{"formula": "monoclinic Bi₃S₂SbTe₄", "sg": "Pm, no. 6", "case": "P_Sb, 1 in 4", "xc": "SCAN", "remark": "doubtful: it includes the strain energy of another functional's geometry", "substitution energy [eV]": 0.60}
{"formula": "rhombohedral AlAsCdSe", "sg": "R3m, no. 160", "case": "(112̄0) surface plane, 4.1 Å film", "xc": "TASK", "theoretical band gap [eV]": 3.47}
{"formula": "Rb2RuCl4Br2", "sg": "I4/mmm", "xc": "GGA-PBEsol", "formation energy [eV/atom]": -1.24}
{"formula": "CsBC4N4", "sg": "C2/c", "case": "Ge substituting for B, 1 in 4", "xc": "r2SCAN+D3(BJ)", "remark": "doubtful: it includes the strain energy of another functional's geometry", "substitution energy [eV]": 4.51}
{"formula": "orthorhombic AlCoLa", "sg": "Pbcm, no. 57", "case": "Rh_Co, 1 in 8", "xc": "HSE", "remark": "doubtful: it relaxed to a cell whose proportions differ from the given one's by over 8%", "substitution energy [eV]": -2.32}
{"formula": "tetragonal CuPt₁₂Rh₃", "sg": "P4/mmm, no. 123", "xc": "PBEsol+DMFT", "largest lasting moment of a d shell in the paramagnet [μB]": 0.287, "largest instantaneous moment of a d shell [μB]": 1.300}
{"formula": "monoclinic C₇Hf₃Nb₃Ti", "sg": "Cm, no. 8", "case": "neutral Vac_C (site 5 of 7), 42-atom cell, from the pure elements", "xc": "r2SCAN+SOC", "remark": "doubtful: it includes the strain energy of another functional's geometry", "formation energy [eV]": 0.50}
{"formula": "monoclinic GeI₄La₄Pb", "sg": "C2/m, no. 12", "xc": "HSE06+D3", "density [g/cm³]": 5.631, "mean distance to the nearest neighbour [Å]": 3.194, "lattice constant a [Å]": 22.12, "lattice constant b [Å]": 4.563, "lattice constant c [Å]": 7.900, "β of the conventional cell [°]": 96.60}